Computed values

## SnIrHfNa in No. 216
DFT (r2SCAN) results
magnetization M: 0.00 μB per atom

## TiCu4Se4 in No. 160
DFT-PBE results
magnetization M: 0.00 μB per atom

## Pd2NiRb3F9 in No. 164
r2SCAN+U results
magnetization M: 0.00 μB per atom

## Rh9La2B6 in No. 191
DFT-PBE results
magnetization M: 0.00 μB per atom